{"formula": "β-Si3N4(0001) with OH and NH coverages of 6.0 and 6.0 nm⁻²", "case": "etch step (*N)2(*NH)Si(OH) + HF(g) → (*N)2(*NH)SiF + H2O(g) (HF replacing OH), 1.50 nm² supercell", "xc": "r2SCAN+rVV10", "remark": "the surface is metastable, as it has a lower form", "d(Si–F) of the new bond in the product [Å]": 1.60}